First-principles data

trigonal Al₄N₃P (#156), P = 12 GPa
functional: HSE06
remark: without LO-TO splitting
highest zone-center phonon: 844 cm-1

rhombohedral ordered Mg₀.₂₅Hg₀.₇₅S₀.₅Te₀.₅ (#160)
functional: vdW-DF2
remark: without LO-TO splitting
highest zone-center phonon: 242 cm-1

rhombohedral RbAg₂YCl₆ (#148)
functional: LDA
remark: without LO-TO splitting
highest zone-center phonon: 261 cm-1

tetragonal ordered Sc₄ZrZn₀.₅Hg₀.₅ (#139)
functional: PBEsol
remark: without LO-TO splitting
highest zone-center phonon: 224 cm-1

GaAlAsSb (R3m)
functional: PBEsol
remark: without LO-TO splitting
highest zone-center phonon: 354 cm-1

orthorhombic YTaN₂O (#26)
functional: r²SCAN
remark: without LO-TO splitting
highest zone-center phonon: 932 cm-1

rhombohedral ordered SnS₀.₂₅Se₀.₂₅Te₀.₅ (#160), +2.4% (112̄0) biaxial strain
functional: r²SCAN
remark: doubtful: the cells may differ in a second way, such as a distortion that only some of them made, so their differences needn't come from the stated change; without LO-TO splitting
highest zone-center phonon: 196 cm-1

Rb2AuCuSe2 (C2/m), +1% uniaxial strain along [001]
functional: r²SCAN
remark: without LO-TO splitting
highest zone-center phonon: 308 cm-1

tetragonal CuGa₃As₂Se₂ (#115), P = 3 GPa
functional: LDA
remark: without LO-TO splitting
highest zone-center phonon: 292 cm-1

tetragonal BaAg₃In (#107)
functional: r²SCAN
remark: without LO-TO splitting
highest zone-center phonon: 150 cm-1

rhombohedral Ca₂LaTaO₆ (#148), P = 10 GPa
functional: r²SCAN
remark: without LO-TO splitting
highest zone-center phonon: 818 cm-1

In2AlNSb2 (I-4m2)
functional: HSE06
remark: without LO-TO splitting
highest zone-center phonon: 379 cm-1

TiPd2 (I4/mmm), +1% uniaxial strain along [100]
functional: EAM (force field)
remark: without LO-TO splitting
highest zone-center phonon: 232 cm-1

15R-SiC (#160)
functional: Tersoff (force field)
remark: without LO-TO splitting
highest zone-center phonon: 990 cm-1
expt.: highest zone-centre phonon = 965 cm⁻¹ (15R, Raman)

TiS2 (P42/mnm), at 4 GPa
functional: r²SCAN
remark: without LO-TO splitting
highest zone-center phonon: 427 cm-1

cubic ScPtRhIn (#216)
functional: BEEF-vdW
remark: without LO-TO splitting
highest zone-center phonon: 213 cm-1